Relaxed structures from a DFT study of the etch step (*O)2GeF2 + HF(g) + H2O(g) → (*O)GeF3 + *OH + H2O(g) (HF breaking the Ge-O back bond, with H2O as the proton's relay; once the site has reacted with 1 HF; Ge in place of the reacting Si atom) on α-cristobalite SiO2(101) with 4.9 single silanols per nm²

They can include metastable forms, forms that only their symmetry keeps from distorting, and reference structures, such as a clean host or a free molecule. Many lattices were held, and may come from another functional. Learned potentials proposed many of the starting structures, and made any amorphous part.

A slab (3 F, 1 Ge, 19 H, 64 O and 31 Si atoms), relaxed in r2SCAN+rVV10 with the first 40 atoms held:
118
Lattice="12.8567 0 0 -2.0524 12.6918 0 0 0 25" pbc="T T F"
H 7.08 2.814 6
H 3.353 5.987 6
H -0.375 9.16 6
H 8.755 12.333 6
H 1.73 0.184 6.474
H 10.859 3.357 6.474
H 7.132 6.53 6.474
H 3.405 9.703 6.474
O 5.86 1.102 7.332
O 2.133 4.275 7.332
O 11.262 7.448 7.332
O 7.535 10.621 7.332
Si 6.589 2.542 7.355
Si 2.862 5.715 7.355
Si -0.866 8.888 7.355
Si 8.264 12.061 7.355
Si 2.254 0.295 7.843
O 9.267 0.518 7.774
Si 11.383 3.467 7.843
O 5.539 3.691 7.774
Si 7.656 6.64 7.843
O 1.812 6.864 7.774
Si 3.929 9.813 7.843
O 10.941 10.037 7.774
O 0 2.816 7.898
O 9.129 5.989 7.898
O 5.402 9.162 7.898
O 1.675 12.335 7.898
Si 5.232 0.017 8.345
O 2.383 1.84 8.29
Si 1.505 3.19 8.345
O 11.512 5.013 8.29
Si 10.634 6.363 8.345
O 7.785 8.186 8.29
Si 6.907 9.536 8.345
O 4.058 11.358 8.29
O 7.806 2.577 8.414
O 4.078 5.75 8.414
O 0.351 8.923 8.414
O 9.481 12.096 8.414
Si 9.097 1.716 8.842
O 10.405 2.663 8.872
Si 5.381 4.892 8.851
O 6.677 5.856 8.86
Si 1.649 8.064 8.859
O 2.954 9.022 8.865
Si 10.78 11.24 8.857
O -0.769 12.188 8.863
O 5.293 0.623 9.843
O 1.572 3.866 9.805
O 10.649 7.028 9.817
O 6.932 10.156 9.831
O 8.817 1.066 10.308
O 5.246 4.286 10.338
O 1.449 7.51 10.363
O 10.566 10.714 10.369
H 5.524 12.027 10.7
O 0.197 2.186 11.214
Si 4.59 0.473 11.293
Si 0.931 3.623 11.263
O 9.153 5.461 11.276
Si 9.99 6.845 11.274
Si 6.279 10.026 11.299
O 1.763 11.743 11.315
O 5.383 8.702 11.434
O 5.355 11.404 11.428
O 3.58 1.708 11.549
O -0.126 4.815 11.559
O 9.016 8.086 11.616
O 10.933 0.724 11.824
Si 9.466 1.369 11.776
Si 5.706 4.583 11.866
Si 1.928 7.704 11.903
Si 11.079 10.94 11.893
O 9.584 2.966 11.975
O 5.819 6.176 12.11
O 3.399 7.087 12.114
O -0.319 10.275 12.062
O 7.17 3.959 12.184
Si 12.414 1.178 12.309
Si 8.737 4.297 12.32
O 2.028 9.27 12.303
O -1.635 12.494 12.307
O 2.074 3.676 12.4
O 11.161 6.802 12.389
Si 4.927 7.49 12.435
O 7.447 10.068 12.4
Si 1.214 10.66 12.387
O 5.7 0.597 12.456
Si -0.383 5.909 12.726
Si 3.4 2.804 12.753
O 4.644 3.843 12.82
Si 8.762 9.2 12.773
O 8.568 0.699 12.929
O 0.879 6.913 12.852
O 10.042 10.176 12.875
Ge 5.001 12.646 13.305
O 12.414 1.982 13.706
O 1.416 11.387 13.832
O 9.081 4.749 13.855
F 4.967 11.037 13.896
H 10.029 4.881 14.046
O 5.063 7.933 13.977
O -0.776 5.134 14.107
H 3.313 1.129 14.247
O 3.222 2.085 14.182
H -0.399 4.25 14.229
O 8.382 8.505 14.189
H 5.916 8.241 14.304
H 11.82 1.67 14.432
H 8.961 7.834 14.559
H 1.489 10.843 14.621
F 6.787 0.734 14.846
H 8.665 3.342 15.1
H 7.915 2.002 15.415
F 10.7 1.238 15.48
H 9.864 1.791 15.557
O 8.672 2.557 15.675

A slab (3 F, 1 Ge, 19 H, 64 O and 31 Si atoms), relaxed in r2SCAN+rVV10 with the first 40 atoms held:
118
Lattice="12.8567 0 0 -2.0524 12.6918 0 0 0 25" pbc="T T F"
H 7.08 2.814 6
H 3.353 5.987 6
H -0.375 9.16 6
H 8.755 12.333 6
H 1.73 0.184 6.474
H 10.859 3.357 6.474
H 7.132 6.53 6.474
H 3.405 9.703 6.474
O 5.86 1.102 7.332
O 2.133 4.275 7.332
O 11.262 7.448 7.332
O 7.535 10.621 7.332
Si 6.589 2.542 7.355
Si 2.862 5.715 7.355
Si -0.866 8.888 7.355
Si 8.264 12.061 7.355
Si 2.254 0.295 7.843
O 9.267 0.518 7.774
Si 11.383 3.467 7.843
O 5.539 3.691 7.774
Si 7.656 6.64 7.843
O 1.812 6.864 7.774
Si 3.929 9.813 7.843
O 10.941 10.037 7.774
O 0 2.816 7.898
O 9.129 5.989 7.898
O 5.402 9.162 7.898
O 1.675 12.335 7.898
Si 5.232 0.017 8.345
O 2.383 1.84 8.29
Si 1.505 3.19 8.345
O 11.512 5.013 8.29
Si 10.634 6.363 8.345
O 7.785 8.186 8.29
Si 6.907 9.536 8.345
O 4.058 11.358 8.29
O 7.806 2.577 8.414
O 4.078 5.75 8.414
O 0.351 8.923 8.414
O 9.481 12.096 8.414
Si 9.103 1.717 8.849
Si 5.377 4.894 8.848
O 10.406 2.669 8.872
O 6.68 5.851 8.864
Si 1.65 8.065 8.86
O 2.955 9.022 8.863
Si 10.779 11.238 8.851
O -0.772 12.19 8.863
O 5.301 0.618 9.845
O 1.556 3.868 9.806
O 10.624 7.013 9.822
O 6.946 10.166 9.826
O 8.882 1.077 10.335
O 5.191 4.308 10.335
O 10.553 10.679 10.345
O 1.461 7.517 10.366
H 5.58 12.04 10.709
O 0.132 2.199 11.188
Si 4.582 0.439 11.285
Si 0.899 3.624 11.257
Si 9.992 6.854 11.298
Si 6.304 10.01 11.292
O 1.747 11.717 11.281
O 9.166 5.463 11.354
O 5.383 8.697 11.393
O 5.384 11.405 11.42
O 3.575 1.68 11.537
O -0.13 4.823 11.59
O 9.012 8.094 11.624
Si 9.473 1.382 11.833
Si 5.678 4.564 11.858
Si 1.943 7.72 11.906
Si -1.758 10.896 11.856
O 10.948 0.764 11.988
O -0.308 10.217 12.009
O 9.572 2.975 12.059
O 7.139 3.913 12.094
O 3.419 7.1 12.114
O 5.814 6.149 12.162
O -1.57 12.467 12.203
Si 12.482 1.14 12.306
O 2.059 9.282 12.309
O 2.043 3.614 12.395
Si 8.683 4.293 12.357
O 11.194 6.846 12.372
Si 4.954 7.493 12.416
O 7.452 10.049 12.406
Si 1.205 10.651 12.39
O 5.681 0.519 12.465
Si 3.388 2.769 12.738
Si -0.376 5.942 12.744
O 4.629 3.808 12.821
Si 8.786 9.198 12.803
O 8.537 0.671 12.931
O 0.911 6.916 12.854
O 10.051 10.199 12.864
Ge 5.003 12.518 13.249
O -0.223 1.812 13.782
F 4.97 10.872 13.796
O 8.811 4.725 13.922
O 5.291 7.954 13.934
O 1.37 11.262 13.875
H 1.236 12.203 14.044
O 3.186 1.958 14.122
O -0.774 5.211 14.14
H 0.633 1.707 14.217
H 4.999 8.833 14.206
H -0.381 4.35 14.326
H 9.686 4.97 14.257
O 8.601 8.521 14.252
H 7.734 8.154 14.46
F 6.799 0.485 14.844
H 3.677 2.334 14.895
H 7.517 3.722 15.085
H 7.146 2.215 15.31
O 6.978 3.119 15.623
H 5.535 3.235 15.79
F 4.555 3.206 15.944

A slab (3 F, 1 Ge, 17 H, 63 O and 31 Si atoms), relaxed in r2SCAN+rVV10 with the first 40 atoms held:
115
Lattice="12.8567 0 0 -2.0524 12.6918 0 0 0 25" pbc="T T F"
H 7.08 2.814 6
H 3.353 5.987 6
H -0.375 9.16 6
H 8.755 12.333 6
H 1.73 0.184 6.474
H 10.859 3.357 6.474
H 7.132 6.53 6.474
H 3.405 9.703 6.474
O 5.86 1.102 7.332
O 2.133 4.275 7.332
O 11.262 7.448 7.332
O 7.535 10.621 7.332
Si 6.589 2.542 7.355
Si 2.862 5.715 7.355
Si -0.866 8.888 7.355
Si 8.264 12.061 7.355
Si 2.254 0.295 7.843
O 9.267 0.518 7.774
Si 11.383 3.467 7.843
O 5.539 3.691 7.774
Si 7.656 6.64 7.843
O 1.812 6.864 7.774
Si 3.929 9.813 7.843
O 10.941 10.037 7.774
O 0 2.816 7.898
O 9.129 5.989 7.898
O 5.402 9.162 7.898
O 1.675 12.335 7.898
Si 5.232 0.017 8.345
O 2.383 1.84 8.29
Si 1.505 3.19 8.345
O 11.512 5.013 8.29
Si 10.634 6.363 8.345
O 7.785 8.186 8.29
Si 6.907 9.536 8.345
O 4.058 11.358 8.29
O 7.806 2.577 8.414
O 4.078 5.75 8.414
O 0.351 8.923 8.414
O 9.481 12.096 8.414
Si 9.106 1.719 8.845
Si 10.78 11.239 8.848
O 10.409 2.673 8.869
Si 5.377 4.892 8.857
O 6.684 5.841 8.866
Si 1.651 8.067 8.854
O 2.956 9.018 8.865
O -0.771 12.192 8.866
O 5.271 0.64 9.834
O 1.555 3.864 9.808
O 10.626 6.997 9.83
O 6.922 10.165 9.829
O 8.923 1.127 10.346
O 10.569 10.669 10.341
O 5.176 4.313 10.356
O 1.445 7.517 10.359
O 0.197 2.137 11.199
O 5.711 8.279 11.229
Si 4.576 0.364 11.261
Si 0.914 3.587 11.255
O 9.196 5.376 11.32
Si 9.999 6.787 11.303
Si 6.269 9.806 11.263
O 1.821 11.605 11.26
O 3.48 1.529 11.527
O -0.146 4.745 11.611
O 4.978 10.698 11.622
O 9.004 8.006 11.66
Si 9.528 1.364 11.822
Si 5.68 4.404 11.894
Si 1.977 7.653 11.884
Si -1.745 10.852 11.854
H 4.984 11.633 11.864
O 10.99 0.735 12.025
O 7.17 3.784 12.042
O 3.466 7.05 12.006
O -0.286 10.18 12.003
O 9.6 2.924 12.198
O -1.545 12.413 12.237
Si 12.534 1.099 12.332
O 5.708 0.389 12.441
O 2.089 3.617 12.372
Si 8.686 4.256 12.377
O 5.75 5.922 12.421
O 11.212 6.784 12.373
Si 5.013 7.356 12.369
O 2.075 9.196 12.372
O 7.444 9.998 12.372
Si 1.234 10.571 12.364
H 6.286 1.16 12.498
Si 3.326 2.632 12.708
O 8.514 0.539 12.824
O 4.689 3.5 12.807
Si -0.358 5.885 12.751
O 0.958 6.827 12.832
Si 8.778 9.156 12.794
O 10.063 10.134 12.84
O -0.164 1.791 13.797
O 5.237 8.031 13.832
O 1.316 11.318 13.818
O 8.756 4.807 13.894
H 5.112 8.983 13.927
O 2.925 1.881 14.098
H 3.225 0.968 14.203
H 0.726 1.747 14.179
O -0.721 5.183 14.171
H -0.396 4.29 14.325
H 9.618 5.052 14.252
O 8.597 8.53 14.271
Ge 6.687 12.415 14.327
H 1.978 10.991 14.432
H 7.771 8.068 14.452
F 5.608 11.096 14.461
F 8.27 11.879 14.618
F 8.304 0.769 15.595
